crystal & symmetry & case & functional & result \\
\hline
rhombohedral KNCO & R3m & - & HSE06 & lattice constant a 4.206 Å; c-axis lattice parameter 15.98 Å; crystal density 1.650 g cm⁻³; mean distance to the closest neighbouring atom 1.598 Å; minimum atomic pair distance r_min 1.181 Å \\
tetragonal MgLa₂Cu₃Zn₄ & P4̄m2 & - & r²SCAN & lattice constant a 4.183 Å; c-axis lattice parameter 10.97 Å \\
MgTiCuIn & P4mm & - & r²SCAN & lattice constant a 3.044 Å; c-axis lattice parameter 7.570 Å; crystal density 5.930 g cm⁻³; mean distance to the closest neighbouring atom 2.746 Å; minimum atomic pair distance r_min 2.637 Å \\
tetragonal ordered CuIn₀.₅Ga₀.₅Se₂ & I4̄2m & Zn dopant on a Ga site, 1 out of 4 & r²SCAN & lattice constant a 5.694 Å; c-axis lattice parameter 11.41 Å; average bond length at the dopant site (4 nearest neighbors) 2.448 Å; ΔV/V (per-atom volumes) -0.143 % \\
monoclinic Ti₄TaGe₃ & C2/c & - & r²SCAN & lattice constant a 11.25 Å; b 9.995 Å; c-axis lattice parameter 5.166 Å \\
hexagonal Mg₃CuAl₃Ge₂ & P6̄2m & - & r²SCAN & lattice constant a 6.669 Å; c-axis lattice parameter 4.014 Å; crystal density 3.895 g cm⁻³; mean distance to the closest neighbouring atom 2.607 Å; mean Mg–neighbor distance (11 nearest neighbors) 2.970 Å \\
rhombohedral ordered In₀.₆₂₅Al₀.₃₇₅As & R3m & S dopant on an As site (site 3 of 8), 1 out of 24 & r²SCAN & lattice constant a 4.207 Å; c-axis lattice parameter 82.45 Å; average bond length at the dopant site (4 nearest neighbors) 2.578 Å; ΔV/V (per-atom volumes) 0.198 % \\
tetragonal La₂Ni₄GeSb₃ & P4̄m2 & As dopant on a Sb site (4-fold site), 1 out of 12 & r²SCAN & lattice constant a 4.393 Å; c-axis lattice parameter 9.953 Å; average bond length at the dopant site (4 nearest neighbors) 2.370 Å; ΔV/V (per-atom volumes) -1.012 % \\
trigonal Ru₇Rh₂Pt₅ & P3m1 & Au dopant on a Pt site (site 2 of 5), 20% Au doping & r²SCAN & lattice constant a 2.732 Å; c-axis lattice parameter 31.18 Å; average bond length at the dopant site (12 nearest neighbors) 2.833 Å; ΔV/V (per-atom volumes) 1.133 % \\
tetragonal Au₂In₃Sb & P4̄m2 & Pb dopant on an In site (site 3 of 3), 8.33% Pb doping & r²SCAN & lattice constant a 4.718 Å; c-axis lattice parameter 6.682 Å; average bond length at the dopant site (4 nearest neighbors) 2.956 Å; ΔV/V (per-atom volumes) 1.267 % \\
trigonal ordered Mg₀.₅Zn₀.₅O & P3m1 & Al dopant on a Zn site (site 1 of 3), 16.7% Al doping & r²SCAN & lattice constant a 3.238 Å; c-axis lattice parameter 15.90 Å; average bond length at the dopant site (4 nearest neighbors) 1.864 Å; ΔV/V (per-atom volumes) 1.714 % \\
Co3CdN & Pm-3m & C substituting for N, 1 in 7 & r²SCAN & lattice constant a 3.832 Å; average bond length at the dopant site (6 nearest neighbors) 1.925 Å; ΔV/V (per-atom volumes) 0.874 % \\
trigonal Ge₃SeTe₂ & P3m1 & S dopant on a Se site, 1 out of 4 & r²SCAN & lattice constant a 4.090 Å; c-axis lattice parameter 10.90 Å; average bond length at the dopant site (6 nearest neighbors) 2.898 Å; ΔV/V (per-atom volumes) -0.825 % \\
tetragonal ZrNi₂Cu & I4/mmm & - & r²SCAN & lattice constant a 3.819 Å; c-axis lattice parameter 7.282 Å; crystal density 8.510 g cm⁻³; mean distance to the closest neighbouring atom 2.638 Å; minimum atomic pair distance r_min 2.638 Å \\
tetragonal SnSe & I4/mmm & S dopant on a Se site, 1 out of 18 & r²SCAN & lattice constant a 4.260 Å; c-axis lattice parameter 13.04 Å; average bond length at the dopant site (5 nearest neighbors) 2.877 Å; ΔV/V (per-atom volumes) -0.453 % \\
VPt2S6 & P-3m1 & Fe substituting for V, 1 in 4 & r2SCAN+rVV10 & lattice constant a 3.501 Å; c-axis lattice parameter 15.67 Å; average bond length at the dopant site (6 nearest neighbors) 2.379 Å; ΔV/V (per-atom volumes) -0.173 % \\
monoclinic Sr₄BiBr₅ & C2/m & - & HSE06 & lattice constant a 19.72 Å; b 4.675 Å; c-axis lattice parameter 9.092 Å; crystal density 3.980 g cm⁻³; mean distance to the closest neighbouring atom 3.135 Å; ∠(a, c) of the conventional cell 107.3 degrees \\
rhombohedral ordered Ge₀.₁₂₅Si₀.₈₇₅ & R3̄m & As dopant on a Ge site, +0.8% biaxial strain in the (0001) plane (cubic {111}), 25% As substitution & PBEsol & lattice constant a 4.953 Å; c-axis lattice parameter 24.84 Å; average bond length at the dopant site (6 nearest neighbors) 2.572 Å; ΔV/V (per-atom volumes) 0.222 % \\
tetragonal BeCdSi₂As₄ & I4̄ & Au dopant on a Cd site, 1 out of 4 & r²SCAN & lattice constant a 5.550 Å; c-axis lattice parameter 11.00 Å; average bond length at the dopant site (4 nearest neighbors) 2.520 Å; ΔV/V (per-atom volumes) -0.915 % \\
rhombohedral ordered Hf₀.₁₂₅Zr₀.₃₇₅Ti₀.₅N & R3m & - & r²SCAN & lattice constant a 3.122 Å; c-axis lattice parameter 61.02 Å \\
Sc3RuGa3Ge2 & P31m & W substituting for Sc, 1 in 9 & r²SCAN & lattice constant a 6.658 Å; c-axis lattice parameter 4.031 Å; average bond length at the dopant site (15 nearest neighbors) 3.081 Å; ΔV/V (per-atom volumes) -1.532 % \\
MgZn2-type YbOs₂ & - & Sr dopant on an Yb site, 1 out of 12 & r²SCAN & lattice constant a 5.278 Å; c-axis lattice parameter 8.734 Å; average bond length at the dopant site (16 nearest neighbors) 3.176 Å; ΔV/V (per-atom volumes) 0.782 % \\
MoSi2-type Au₂Al & - & Ag dopant on an Al site, 1 out of 9 & r²SCAN & lattice constant a 3.318 Å; c-axis lattice parameter 9.012 Å; average bond length at the dopant site (14 nearest neighbors) 2.975 Å; ΔV/V (per-atom volumes) 0.982 % \\
trigonal Hf₅ZrC₃N₃ & P3m1 & - & r²SCAN & lattice constant a 3.253 Å; c-axis lattice parameter 15.92 Å \\